Simulation summary

crystal, space group, case, functional, computed bandgap energy [eV]
WMo3O12, Pm, +1.5% biaxial strain in the (001) plane, PBE0, 3.6